Computed values

Formula & Space group & Theory & Ratio of bulk to shear moduli (K/G) & Compressional wave velocity [km/s] & Shear-wave speed c$_s$ [km/s] & Debye-averaged speed of sound [km/s] & θ$_D$ [K] & Minimum lattice thermal conductivity [W m⁻¹ K⁻¹] \\
\hline
BiFeSbO6 & P-3 & r2SCAN+U & 2.10 & 5.99 & 3.23 & 3.61 & 463 & 1.3 \\
FrYTe2 & R-3m & r2SCAN+rVV10 & 1.71 & 3.05 & 1.75 & 1.94 & 169 & 0.31 \\